First-principles data

r²SCAN+U run on MoO₄VZn (C2/c) finished: magnetic moment per atom = 0.00 μB/atom
r2SCAN meta-GGA run on Fe₄NbPd (F4̄3m) finished: plasma frequency ωp = 2.78 eV, square root of the mean-square Fermi velocity = 3.36 ×10⁵ m/s, ρλ = 25.7 ×10⁻¹⁶ Ω m², current spin polarization = 55 %